Computed values

[LAK] orthorhombic MoN (Pnma), -2.4% uniaxial strain along [001]: computed energy band gap = 0.0 eV [experiment: unstrained MoN (hexagonal, ordered, P63mc): band gap = 0 eV (a metal, no gap)]
[HSE03] Cu2ZnSnS4 (I-42m): computed energy band gap = 1.1 eV
[DFT-r2SCAN] cubic AlAg2NaF6 (Fm-3m): computed energy band gap = 2.7 eV
[DFT-PBEsol] orthorhombic Ir2Pd3RuSi3 (Amm2), on the lattice of RuPd3Ni2Si3: computed energy band gap = 0.0 eV
[DFT-HSE06] Sn2SBr2 (R-3m): computed energy band gap = 1.3 eV
[HSE06+D3(BJ)] InSiTe3 (P-31m), +4.5% shear strain between [11-20] and [1-100]: computed energy band gap = 0.9 eV
[LDA+U] cubic NiF3 (Pm-3m): computed energy band gap = 0.0 eV
[LAK] orthorhombic PtAlW2 (Pmmm): computed energy band gap = 0.0 eV
[rVV10] rhombohedral C6H18B3Cl6N3Ge3 (R3c): computed energy band gap = 4.2 eV
[DFT-r2SCAN] SrV2MoO8 (C2/m): computed energy band gap = 0.0 eV
[DFT-HSE06] tetragonal Rh8Ge (I4/mmm), +1.5% biaxial strain in the (110) plane: computed energy band gap = 0.0 eV
[DD-RSH-CAM] rhombohedral MoWO6 (R3m): computed energy band gap = 4.1 eV
[HSE12] tetragonal NiAuPt4Co2 (P4mm): computed energy band gap = 0.0 eV
[DFT-HSE06] cubic Cu3Ta (Fm-3m): computed energy band gap = 0.0 eV
[DFT-HSE06] PaAsTe (P4/nmm): computed energy band gap = 0.0 eV
[rev-vdW-DF2] 1T-ZrS2: computed energy band gap = 0.7 eV [experiment: band gap = 1.68 eV (C6, indirect)]